Simulation summary

formula, symmetry, theory, remark, CsTlO2–CsGaO2 mixing energy (R-3m endmembers as reference) [meV/atom]
monoclinic Cs3Tl2GaO6, C2/m, DFT (LDA), doubtful: it includes the strain energy of another functional's geometry, 6.599